Calculated properties

Compound	System	Theory	Remark	Thermochemical onset at 0 K [eV]
gas-phase ion-pair formation e⁻ + pyrrole → C4H4N⁺ (SMILES C1=C[N]C=C1) + H⁻ + e⁻	-	B2GP-PLYP-D3(BJ)//ωB97X-D3(BJ)	not checked against measurements; a ground state's spin is unsure	12.57
the gas-phase ion-pair formation e⁻ + ZnCl2(AsH3) → ZnCl2⁻ + AsH3⁺ + e⁻	-	r2SCAN-D4//ωB97X-D3(BJ)	not checked against measurements	8.85
dissociative electron capture by gaseous GeH(OH) to give Ge(OH) + H⁻	-	CCSD(T)//ωB97X-D3(BJ)	not checked against measurements	2.16
the gas-phase dissociative electron attachment e⁻ + BClI → BI⁻ + Cl	-	r2SCAN-D4//ωB97X-D3(BJ)	not checked against measurements	3.31
Br⁻ + SeBr⁺ ion-pair channel of gas-phase SeBr2 under electron impact	-	ωB97M-V//ωB97X-D3(BJ)	not checked against measurements	7.79
reaction SiH2(OH)2(g) + e⁻ → SiH2(OH)⁻(g) + OH(g)	-	CCSD(T)//ωB97X-D3(BJ)	not checked against measurements	4.46
neutral pyridine loss from gaseous GeH2(py) upon electron attachment to give GeH2⁻	py: pyridine	CCSD(T)//ωB97X-D3(BJ)	not checked against measurements	0.00
the gas-phase dissociative ionization e⁻ + CH3CHFCH3 → CH3CHF + CH3⁺ + 2 e⁻	parent molecule: 2-fluoropropane	PBE0-D3(BJ)//ωB97X-D3(BJ)	-	13.74
H⁻ + SnBr2⁺ ion-pair channel of gas-phase SnHBr2 under electron impact	-	PBE0-D3(BJ)//ωB97X-D3(BJ)	not checked against measurements	9.88
the gas-phase dissociative ionization e⁻ + PtMe3(OH) → PtMe2(OH)⁺ + CH3 + 2 e⁻	-	B2GP-PLYP-D3(BJ)//ωB97X-D3(BJ)	not checked against measurements	9.96
As⁻ production from gas-phase AsH by electron attachment with H atom loss	-	PBE0-D3(BJ)//ωB97X-D3(BJ)	not checked against measurements	1.95
gas-phase dissociative electron attachment e⁻ + TaMeCl → TaCl + CH3⁻	-	ωB97M-V//ωB97X-D3(BJ)	not checked against measurements; includes a large, rough spin-orbit shift; a ground state's spin is unsure	2.82